compound; case; theory; remark; ²H quadrupolar coupling constant (C_Q) [MHz]; EFG asymmetry parameter η
low-density a-InGaZnO4 (ρ = 5.24 g/cm³); "H atom (neighbours Zn at 1.72 Å (which has 3 O), In at 1.93 Å (4 O); nearest O at 2.87 and 2.87 Å) at an O vacancy holding two H (charge 0; as two H on metals; the missing O was bonded to 2 In and 2 Zn; nearest metals Zn at 2.1 Å, In at 2.2 Å, Zn at 2.6 Å, In at 3.2 Å and Ga at 3.4 Å)"; LAK on r2SCAN geometries; "such values missed their lab check, which had only other elements; a learned potential made the glass; includes a lasting rearrangement of the glass"; 0.061; 0.20